According to B3LYP-D4/C-PCM with 12 explicit outer waters, ZnF3(H2O)2⁻ (aq) (TBP geometry, singlet) has a mean bond length from Zn to F of 1.983 Å, a mean bond length from Zn to water of 2.131 Å, a number of hydrogen bonds donated to the outer waters of 4 and a number of hydrogen bonds accepted from the outer waters of 8.